Calculated properties

Y$_{2}$Ni$_{2}$Te (space group P$\bar{6}$m2), (11$\bar{2}$0) slab, 6.0 Å thick film by SevenNet-0 (machine-learned potential) → specific surface energy 1.0 J/m^2
MgTaRh$_{2}$ (space group P4/mmm), (110) slab, 6.4 Å thick film by r2SCAN (remark: doubtful: it includes the strain energy of another functional's geometry) → specific surface energy 1.9 J/m^2
YHf$_{2}$N$_{3}$ (space group P$\bar{3}$m1), (11$\bar{2}$0) slab, 9.7 Å thick film by HSE06 (remark: doubtful: it includes the strain energy of another functional's geometry) → specific surface energy 2.7 J/m^2
MgSc$_{4}$Al$_{5}$ (space group P4/mmm), (101) slab, 12.5 Å thick film by r2SCAN → specific surface energy 1.5 J/m^2
K$_{2}$OsO$_{2}$Cl$_{4}$ (space group I4/mmm), (101) slab, 21.7 Å thick film by HSE06 → specific surface energy 0.0 J/m^2
Pd$_{5}$Ni (space group P4/mmm), (110) slab, 3.8 Å thick film by PBEsol → specific surface energy 2.0 J/m^2
Hf$_{2}$FePtSb$_{2}$ (space group I$\bar{4}$2d), (110) slab, 4.4 Å thick film by PET-OMat-S (machine-learned potential) → specific surface energy 1.4 J/m^2
BaMgBiH (space group P3m1), (11$\bar{2}$0) slab, 7.2 Å thick film by PET-OMAD-S (machine-learned potential) → specific surface energy 0.6 J/m^2
ordered Cd$_{0.5}$Zn$_{0.5}$S (space group Pmc2$_{1}$), (010) slab, 20.6 Å thick film by HISS (remark: doubtful: it includes the strain energy of another functional's geometry) → specific surface energy 0.5 J/m^2
Y$_{5}$PdAl$_{4}$ (space group P4/mmm), (110) slab, 5.0 Å thick film by r2SCAN → specific surface energy 1.1 J/m^2
Ti2Se (space group C2/m), (100) surface, 13.7 Å film by r2SCAN+SOC (remark: doubtful: it includes the strain energy of another functional's geometry) → specific surface energy 1.0 J/m^2
Ti$_{2}$NbRh$_{3}$ (space group P4/mmm), (110) slab, 8.2 Å thick film by optB88-vdW (remark: doubtful: it includes the strain energy of another functional's geometry) → specific surface energy 2.1 J/m^2
rock-salt CeSb, (001) slab, 12.5 Å thick film by PBEsol+SOC → specific surface energy 0.7 J/m^2
Y$_{4}$PtIn$_{3}$ (space group P4/mmm), (110) slab, 7.5 Å thick film by PET-OMAD-S (machine-learned potential) → specific surface energy 0.9 J/m^2
RbO8 (space group C2/m), (100) surface, 10.5 Å film by HSE06 (remark: doubtful: it includes the strain energy of another functional's geometry) → specific surface energy 0.0 J/m^2
Ga$_{4}$BNP$_{4}$ (space group Cm), (010) slab, 5.4 Å thick film by WC (remark: doubtful: it includes the strain energy of another functional's geometry) → specific surface energy 0.9 J/m^2
Ti$_{2}$Nb$_{3}$N$_{5}$ (space group C2/m), (010) slab, 6.5 Å thick film by PET-MAD-S 1.6 (machine-learned potential) (remark: doubtful: the cell's symmetry or starting geometry may have kept it from a lower structure) → specific surface energy 1.1 J/m^2
LiAlO2 (space group I41/amd), (110) surface, 5.5 Å film by LDA (remark: doubtful: it includes the strain energy of another functional's geometry) → specific surface energy 2.2 J/m^2
Ag$_{5}$F$_{3}$Br$_{2}$ (space group C2/m), (100) slab, 20.6 Å thick film by LDA (remark: doubtful: it includes the strain energy of another functional's geometry) → specific surface energy 0.4 J/m^2
TaPd (space group P4/mmm), (101) slab, 11.5 Å thick film by PBEsol → specific surface energy 2.4 J/m^2
TaCo$_{4}$Al$_{3}$ (space group I4/mmm), (100) slab, 4.1 Å thick film by r2SCAN → specific surface energy 2.4 J/m^2
Ir$_{8}$Rh (space group I4/mmm), (100) slab, 8.1 Å thick film by HSE06 (remark: doubtful: it includes the strain energy of another functional's geometry) → specific surface energy 3.3 J/m^2
Pd$_{2}$In$_{3}$ (space group P4/mbm), (100) slab, 7.3 Å thick film by PBEsol → specific surface energy 1.1 J/m^2
YSO (space group Cmce), (110) slab, 7.7 Å thick film by MACE-MPA-0 (machine-learned potential) → specific surface energy 1.0 J/m^2
CaCu$_{2}$Al$_{2}$ (space group P4/nmm), (100) slab, 4.1 Å thick film by AM05 → specific surface energy 1.3 J/m^2
TiCo3 (space group R-3m), (0001) surface, 12.3 Å film by MEAM (force field) → specific surface energy 2.4 J/m^2
HfCoGe (space group Pnma), (001) slab, 3.6 Å thick film by HISS (remark: doubtful: it includes the strain energy of another functional's geometry) → specific surface energy 2.5 J/m^2
ordered W$_{0.5}$Mo$_{0.5}$ (space group Fd$\bar{3}$m), (111) slab, 10.9 Å thick film by HSE06 (remark: doubtful: it includes the strain energy of another functional's geometry) → specific surface energy 3.8 J/m^2
Sr$_{3}$YZn$_{4}$ (space group P4/mmm), (110) slab, 5.3 Å thick film by PET-MAD-S 1.6 (machine-learned potential) → specific surface energy 0.7 J/m^2
MgTaRu2 (space group Fm-3m), (110) surface, 8.8 Å film by WC (remark: doubtful: it includes the strain energy of another functional's geometry) → specific surface energy 2.5 J/m^2
PdAuAgIn (space group I$\bar{4}$m2), (100) slab, 10.4 Å thick film by SevenNet-l3i5 (machine-learned potential) → specific surface energy 0.8 J/m^2
BiAlO$_{3}$ (space group Pcca), (001) slab, 4.9 Å thick film by LDA (remark: doubtful: it includes the strain energy of another functional's geometry) → specific surface energy 1.1 J/m^2